First-principles data

α-AlF<sub>3</sub>(01-12) at the hexacoordinated surface site, reaction Al(SCH3)* + 2 F* → Al vacancy + AlF2(SCH3)(g) at a top Al atom (originally bonded to 6 F), 1.92 nm² cell | rev-vdW-DF2//r2SCAN+rVV10 (remark: not checked against measurements) | etch product desorption energy 4.78 eV
aqueous cleavage of the Si-O bond of SiF3-OAl(OH)3⁻ (a cluster model of a silicate of Al) by water, 3 further explicit waters, in pure water, an alternative to the lowest path found, associative path | ωB97M-V/SMD//B3LYP-D4 (remark: this method missed its lab check; the metal has fewer neighbors than in many solids, so may react far more easily than its film; the metal may hold too few waters; forms with a further bridge, which can be much lower, were left out) | free energy of activation ΔG<sub>act</sub> (25 °C, max. rise from reactants or any prior minimum) 53.1 kJ mol⁻¹
reaction Ru(EtCp)(dmpd)* → Ru(CH3C(CH)CHC(CH2)CH3)(EtCp)* + H* on Ru(10-15) precovered with 1.2 (EtCp) per nm², 1.69 nm² cell, dmpd: 2,4-dimethylpentadienyl | harmonic transition-state theory on rev-vdW-DF2 (remark: this method missed its lab check on clean surfaces' barriers; may be too fast, as any rise to the separated fragments isn't counted) | log10 of the forward rate constant in s⁻¹ at 200 °C 10.2 | log10 of the forward rate constant in s⁻¹ at 300 °C 10.7 | log10 of the forward rate constant in s⁻¹ at 400 °C 11.0 | log10 of the reactive sticking probability at 300 °C, assuming no blocking by the layer 0.0
silanol-terminated SiO<sub>2</sub> (α-cristobalite, (101) face) with 4.9 single ≡Si–OH sites per nm², N atom (in C2H9N2Si; bonded to 2 C and Si; accepting an H bond from O) of the adsorbed product of the step O-SiH(NMe2)2* + NH3 → O-SiH(NH2)(NMe2)* + HNMe2 (earlier: SiH(NMe2)3 binds at O-H and loses NMe2 as HNMe2), coverage 0.61 per nm² | HSE06 ΔSCF on r2SCAN+rVV10 geometries (remark: not checked against measurements; the product may have lower forms) | N 1s CLS (ref.: N bonded to 2 C and Si in SiH(NMe2)3 gas) 0.64 eV
H-terminated Ge(100)-(2×1) (one H per dimer atom), etch step (*Ge)2(*GeH)GeCl + H2O(g) → (*Ge)2GeCl(OH) + *GeH2 (H2O breaking the Ge-Ge dimer bond), 1.28 nm² cell | HSE06-D3(BJ)//r2SCAN+rVV10 (remark: not checked against measurements) | reactant adsorption energy (negative if bound) -0.27 eV | reaction energy from separated reactants to product 0.02 eV
NH3 adsorbed on Rh(211) precovered with 2.8 CH2CHCH2 per nm², 1.07 nm² cell | rev-vdW-DF2 | net Bader charge of the adsorbate 0.17 e | adsorbate-induced work function change -0.31 eV | wavenumber of the stiffest harmonic adsorbate mode 3450 cm⁻¹
wurtzite-structure ZnO with 25% of its cation sites occupied by Cd, (0001) film at -3% biaxial strain, one quasi-random Zn36Cd12O48 cell | r²SCAN (remark: not checked against measurements) | longitudinal acoustic velocity along c (open circuit) 6.39 km s⁻¹
monoclinic HfO<sub>2</sub>, H–Nb complex (H<sub>i</sub>–Nb<sub>Hf</sub>), in its lowest form at each charge | DD-r2SCAN (remark: not checked against measurements) | ε(+1/0) − E<sub>v</sub> 4.05 eV | pressure coefficient of the (+1/0) charge transition level with respect to the valence band edge 0 meV/GPa | pressure coefficient of E<sub>C</sub> − ε(+1/0) 8 meV/GPa
amorphous InGaZnO<sub>4</sub> capped with amorphous Al<sub>2</sub>O<sub>3</sub>, O atom (bonded to 3 Al at 1.78 to 1.89 Å; 2.9 Å from the defect's centre; 5.3 Å into the amorphous Al2O3 from the other interface) at an O vacancy with added Cl (charge +1; 5.2 Å into the amorphous Al2O3 from the interface) in a stack | HSE06 ΔSCF (remark: atoms' shifts narrowly missed their lab check; one small model of the interface) | oxygen 1s binding energy minus its average over the interior of the amorphous Al<sub>2</sub>O<sub>3</sub> lacking the defect 0.79 eV
amorphous Ga-Zn-O with Ga:Zn = 2:1, Ga atom (bonded to 4 O; 2.95 Å from the defect) at an O vacancy holding one H (charge -1; as H on metal; the missing O was bonded to 2 Ga and 1 Zn; nearest metals Ga at 1.4 Å, Zn at 1.8 Å, Ga at 2.2 Å, Ga at 3.1 Å and Ga at 3.2 Å) | r²SCAN (remark: not checked against measurements; a learned potential made the glass; metals trap two of the electrons; without the cell's charged background, about 0.2 eV higher per unit of positive charge; with the core hole its sign may differ) | Ga 1s binding energy shift in the initial-state approximation, relative to the Ga mean in the pristine film -0.04 eV | change in the atom's initial-state Ga 1s binding energy on introducing the defect 0.07 eV
clean Ag(111) single-crystal surface, ordered monolayer of the carboxylic acid C11H5F17O2 (R-COOH → RCOO* + ½ H2, R = 1H,1H,2H,2H-perfluorodecyl), 3.47 molecules per nm², 1 per cell | optB88-vdW on rev-vdW-DF2 geometries (remark: not checked against measurements; noisy by about 0.05 eV) | bare-substrate work function 4.77 eV
Al(acac)I2* → AlI<sub>2</sub>* + acac* on the Al-terminated NiAl(100) surface, acac: acetylacetonate | harmonic transition-state theory on rev-vdW-DF2 (remark: this method missed its lab check on barriers; a lower path, on which other bonds change too, may exist; only an estimate, as no saddle converged) | log10 of the forward rate constant in s⁻¹ at 200 °C 4.9 | log10 of the forward rate constant in s⁻¹ at 300 °C 6.4 | log10 of the forward rate constant in s⁻¹ at 400 °C 7.4 | log10 of the reaction probability per incident gas molecule at 300 °C 0.0
silicon vacancy near the interface of SiO<sub>2</sub> with the (001) surface of relaxed Si<sub>0.25</sub>Ge<sub>0.75</sub>, 8.0 Å into the Si0.25Ge0.75 from interface 1, at a site bonded to 3 Ge + 1 Si | TASK (remark: one site in one model; includes a wider rearrangement of the stack; not converged with the cell's size; the same calculation in HSE06 missed its lab check) | effective correlation energy U for defect charge q = -1 0.34 eV | effective correlation energy U for defect charge q = -2 0.40 eV | effective correlation energy U for defect charge q = -3 0.38 eV
monoclinic Ga<sub>2</sub>O<sub>3</sub>, N–Ge complex (N<sub>O</sub>–Ge<sub>Ga</sub>), charge +1, spin 1/2, on the Ga site with 4 O at a mean 1.84 Å and the O site with 3 Ga at a mean 1.87 Å, about C1 symmetry, nucleus: Ge with 3 O at 1.76 to 1.77 Å and 1 N at 1.83 Å, part of the defect, 1.83 Å from the atom with the most spin | DD-PBE0 on HSE06 geometries | nuclear quadrupole coupling constant C<sub>Q</sub> of ⁷³Ge -21.3 MHz | N↑ − N↓ in the atom's Voronoi cell -0.001 electrons
VN (P-6m2), Mn on N's site | PBEsol on r2SCAN geometries (remark: not checked against measurements) | solution energy of Mn relative to bulk Mn and N<sub>2</sub> 7.23 eV
zircon-type O<sub>4</sub>SiZr, vacancy–P complex (V<sub>Zr</sub>–P<sub>Si</sub>), in its lowest form at each charge | HSE (remark: not checked against measurements) | Ω<sub>rel</sub> for q = -3 with E<sub>F</sub> at the valence-band maximum 9.2 Å3 | V<sub>rel</sub> (q = -3, E<sub>F</sub> = CBM) -4.0 Å3 | dΔE_f/dε for (001) in-plane biaxial strain (positive in tension), q = -3, ε<sub>F</sub> = 0 at the VBM -158 meV/% | strain derivative of the defect formation energy for uniaxial stress along [100] (tensile strain positive), charge state -3, E<sub>F</sub> at the VBM, minimum over defect orientations -96 meV/% | strain coefficient of the formation energy (tension positive) for uniaxial loading along [100] with free lateral relaxation, most positive over orientations, charge -3, Fermi level at E<sub>V</sub> -55 meV/%
[Mg(C<sub>3</sub>H<sub>3</sub>O<sub>4</sub>)(H<sub>2</sub>O)<sub>4</sub>]⁺(aq), octahedral, singlet, ligand bound by 2 carboxyl O, protonated at carboxyl O; ligand, in any protonation state: malonate | ωB97M-V/SMD//B3LYP-D4 with no outer waters | HOMO level -10.229 eV | ε<sub>LUMO</sub> (orbital may be diffuse) 0.433 eV | continuum-model energy of solvation -413.1 kJ mol⁻¹ | dipole moment in the center-of-mass frame 20.49 D
(501)-oriented Pt surface (#225), unreconstructed, vicinal to (100) | r2SCAN+rVV10 on rescaled PBEsol geometries (remark: not checked against measurements) | surface energy γ 2.45 J m⁻²; vs measured: Pt (Fm-3m): mean surface energy 2.28 J/m² (polycrystal)
Ni/Si-terminated NiSi(010) with one Si atom 3.3 Å below the surface replaced by Hf, axes b < a < c | RPBE on rescaled rev-vdW-DF2 geometries (remark: the same calculation in rev-vdW-DF2 missed its lab check on pure metals) | E<sub>sub</sub> (Hf replacing Si, solid Hf and Si as references) 0.35 eV | impurity segregation energy, E(this site) − E(same site type 5.0 Å deep) -0.44 eV
bare wurtzite ZnO(10-10), recoil ejection of Zn from the surface, kick along the outward normal to the Zn atom, which has 4 Zn-O bonds to the surface and lies 0.84 Å below the highest atom, 1.34 nm² cell at 0 K, one trajectory after a recoil of 14.72 eV | r2SCAN molecular dynamics | rise in potential energy 67.01 fs into the simulation 8.35 eV | rise in potential energy 79.61 fs into the simulation 8.87 eV | rise in potential energy 97.02 fs into the simulation 10.37 eV | rise in potential energy 118.01 fs into the simulation 10.13 eV | rise in potential energy 140.33 fs into the simulation 10.35 eV | rise in potential energy 161.32 fs into the simulation 11.29 eV
W (Im-3m), Ge on W's site at the ⟨100⟩ edge dislocation, Burgers vector ⟨100⟩, line along ⟨011⟩, glide plane (011), one defect per 8.9 Å of line | RPBE on PBEsol geometries (remark: the same calculation in r2SCAN missed its lab check) | binding energy to the dislocation (positive = attractive) 1.99 eV
sapphire (Al<sub>2</sub>O<sub>3</sub>), Tc replacing Al, in its lowest form at each charge | HSE (remark: the supercell may bias an open shell's anisotropy; not checked against measurements) | lowest principal elastic dipole moment at charge 0 (positive sign: defect expands the lattice) 10.8 eV | second-largest principal component of the elastic dipole tensor for charge state 0 (positive if the defect expands the lattice) 12.4 eV | P<sub>1</sub> in the 0 charge state (elastic dipole principal values ordered P<sub>1</sub> ≥ P<sub>2</sub> ≥ P<sub>3</sub>, positive for dilatation of the crystal) 13.3 eV
vacuum-separated Hf<sub>0.5</sub>Zr<sub>0.5</sub>O<sub>2</sub> (001) slab containing 6 cation layers and constructed from the monoclinic structure (space group P21/c), Hf and Zr in alternate planes, 2×1 cell, bare, doped with 2 Nd for Hf and 1 O vacancy per 53 Å² cell, dopants in the second cation layer at the face with the lower vacuum level before doping | PBEsol on r2SCAN+rVV10 geometries (remark: not checked against measurements; the doped film is only metastable; includes a move of the O vacancy to the surface) | Nd solution energy with hexagonal Nd<sub>2</sub>O<sub>3</sub> as source and monoclinic HfO<sub>2</sub> as sink 0.429 eV per Nd | doping-induced change in the work function difference between faces (initially higher vacuum-level face minus initially lower) 1.27 eV
vapor-phase ligand metathesis of ReF<sub>6</sub> with SiH<sub>2</sub>Cl<sub>2</sub> giving ReClF<sub>5</sub> and SiH<sub>2</sub>ClF | r2SCAN-D4//ωB97X-D3(BJ) (remark: not checked against measurements; strong spin-orbit coupling is left out) | doublet TS enthalpy relative to isolated reactants (T = 298 K) 100.3 kJ mol⁻¹